formula & space group & system & method & remark & result \\
\hline
rutile SnO2, clean (110) surface & - & ordered monolayer of the phosphonic acid C11H23O3P (R-PO(OH)2 → RPO3H* + H*, R = undec-10-enyl, H* on a surface anion) & optB88-vdW on rev-vdW-DF2 geometries & this kind of calculation missed its lab check; sensitive to the slab's thickness; at one density or more, not every molecule is bonded to the surface; at one density or more, protons moved, so the layer isn't quite the equation's product; at one density or more, a proton has passed between the heads, so the equation gives their average form & molecular areal density of lowest energy per molecule (candidates 2.33, 3.11 and 4.66) 2.33 molecules/nm² \\
Zn at an Ti site in a-Ti42Si8N50 & - & mean over sites & RPBE on r2SCAN geometries & not checked against measurements; a learned potential made the glass & E_sub with μ_Zn and μ_Ti set to the bulk elements 2.56 eV \\
amorphous In-Zn oxide (In:Zn = 2:1) & - & O atom (bonded to 3 In; to 3 In and 1 Zn without the defect; 2.75 Å from the defect) at an O vacancy holding one H (charge -1; as H on metal; the missing O was bonded to 3 In; nearest metals In at 1.7 Å, In at 2.3 Å, In at 2.5 Å, In at 3.0 Å and In at 3.0 Å) & LAK on r2SCAN geometries & such values missed their lab check; a learned potential made the glass; the structure isn't a minimum in HSE06; it may ionize in a larger cell; metals trap two of the electrons, and in HSE06 such forms are almost never as stable as charge +1 & electric quadrupole coupling constant C_Q of the O-17 nucleus 3.81 MHz \\
BCl3 on clean Ge(111)-(2×2) with adatoms and rest atoms & - & coverage 0.60 per nm², intact & r2SCAN+rVV10 & at best metastable, as a reacted form is lower in r2SCAN+rVV10 & shortest bond length between an B atom of the adsorbate and an Ge atom of the surface 2.13 Å; maximum adsorption-induced B–Cl bond length change 0.109 Å \\
surface reaction SiH4* → SiH3* + H* over CoSi(100) (Co/Si termination) at an iPr-dad coverage of 0.6 per nm² & - & 1.56 nm² cell, iPr-dad: 1,4-diisopropyl-1,4-diazabutadiene & optB88-vdW//rev-vdW-DF2 & the same calculation in rev-vdW-DF2 missed its lab check on clean surfaces' barriers; the saddle has no imaginary mode on a rigid slab; the saddle is mainly another motion than the bond's breaking & ETS − E(separately adsorbed products) 0.55 eV; ETS relative to the gas-phase reactant -1.01 eV \\
Aurivillius-phase SrBi2Ta2O9 & Cmc21 & In on Bi's site & DD-RSH-CAM & - & closest indium–oxygen distance, charge state 0 2.08 Å; distance of the In atom from the lattice site, charge 0 0.33 Å; closest indium–oxygen distance, charge state -2 2.42 Å; distance of the In atom from the lattice site, charge -2 0.34 Å \\
initially clean Pd(100) after adsorption of 3.3 Cl atoms per nm² & - & removal of one surface atom as Pd(g), 1.21 nm² cell & r2SCAN+rVV10 & not checked against measurements; an upper bound; its electronic state is in doubt; r2SCAN+rVV10's magnetism here may be an artefact & energy of removal at the most favourable site found, using surface ligands where any are needed 4.96 eV \\
luzonite-type Ga0.75Al0.25As & - & Li_{Ga}, an ordered alloy & r2SCAN with HSE06 band edges & - & maximum stable charge state 0.00 e; q_min (lowest stable charge state) -2 e \\
aqueous cleavage of the Sn-O bond of Sn(OH)3-OSn(OH)2CH3 (a cluster model of a tin-oxo resist) by F⁻ & - & 3 further explicit waters, etchant at 1 mol/L, a path on which the metal first binds the new group & PBE0-D3(BJ)/SMD//B3LYP-D4 & this method missed its lab check; includes the metal's uptake of water; the metal may hold too few waters; forms with a further bridge, which can be much lower, were left out & reactant-complex free energy at 25 °C, referenced to the free reactants -35.9 kJ/mol; free energy of the second transition state (Sn–O bond breaking) relative to the isolated reactants at 25 °C -14.9 kJ/mol; G_rel of the product complex (25 °C, reference: infinitely separated reactants) -34.7 kJ/mol \\
inward migration of fluorine at the aluminum-terminated θ-CuAl2(001) surface & - & the most weakly bound atom of an adsorbed layer of 9.6 F atoms/nm² (7 per cell), with the others left on the surface, from its most stable site up to 2.15 Å deep to that 2.15 to 5 Å deep & RPBE + harmonic transition-state theory on rescaled rev-vdW-DF2 geometries and vibrations & not checked against measurements; the layer reconstructs the surface, and other reconstructions may be lower; a whole plane shifted sideways, so it may depend on the slab's size; metastable, as a structure with a displaced host atom lies lower; a lower minimum on the outer side makes the barrier from there higher; the saddle leads to a state with a displaced host atom & lg(k/s⁻¹) at 200 °C 6.4; lg(k/s⁻¹) at 300 °C 7.5; lg(k/s⁻¹) at 400 °C 8.3 \\
rhombohedral Sb2Te3 & R-3m & interstitial N & HSE06 & an unsure finite-size correction; a lower state may be missing; spin-orbit coupling matters here, and is left out; a charge may not be stable; this method missed its lab check & (−/3−) charge transition level above the VBM 0.31 eV \\
amorphous-phase Zr3Al & - & melt-quenched & r2SCAN on PBEsol geometries & a learned potential made the glass & electronic density of states at the Fermi energy 0.93 states/(eV atom); energy above the Pm-3m crystal 0.174 eV/atom \\
3C-SiC & - & Ni_{Si}, 3C polytype, charge 0, spin 1, about Cs symmetry, nucleus: C with 4 Si at 1.88 to 1.89 Å, 4.76 Å from the atom with the most spin, mean of 2 alike & HSE06 & - & ¹³C isotropic hyperfine parameter a_iso 4.91 MHz; ¹³C anisotropic hyperfine parameter b (A∥ = a + 2b) 1.03 MHz; atomic spin population (Voronoi partitioning) 0.017 electrons; s-orbital spin population in the atom's PAW sphere 0.002 electrons; l = 1 component of the spin population in the atom's PAW sphere 0.009 electrons \\
Ta2N (tantalum nitride) & P-31m, no. 162 & Sb_{N}, the lowest of the inequivalent sites, rich limits set by the pure elements or spontaneous vacancies, ignoring other compounds & r2SCAN & not checked against measurements & heat of solution of bulk antimony at the Ta-rich limit 6.97 eV; heat of solution of bulk antimony at the N-rich limit 10.06 eV \\
Pt-Al compound Pt2Al3 & P-3m1, no. 164 & isolated 0.8 nm thick (10-10) slab, 7 atomic layers, both faces Al-terminated & r2SCAN & not checked against measurements & E − E_bulk per atom (0 K, μ of excess atoms set to that of metallic Al) 0.342 eV/atom; surface energy per nominal area at 0 K (excess atoms referenced to Al metal) 1.38 J/m^2 \\
bixbyite Y2O3 & - & Al_{Y}–Zr_{Y} pair, in its lowest form at each charge & DD-r2SCAN & its two charges lie on unlike sites or axes; not checked against measurements & (+/0) charge transition level above the VBM 5.80 eV; dε(+1/0)/dP, referenced to the VBM 13 meV/GPa; pressure coefficient of the depth of the (+1/0) charge transition level below the conduction band edge 16 meV/GPa \\